* Ba2PbSnSe6 (space group P4/mmm): RPBE (remark: doubtful) electronic DOS in a window of about ±0.2 eV centered on the Fermi energy 0.584 states/eV per atom
* tetragonal perovskite PbTiO3: LAK calculated smallest direct gap 3.464 eV
* monoclinic GeSiN2O (space group Cm, #8): HSE03 calculated bandgap 4.9 eV
* tetragonal BaAl2HfO6 (space group P4/mmm, #123), at 2.5 GPa: revTPSS (remark: doubtful) reciprocal of the direction-averaged inverse hole effective mass 1.823 m0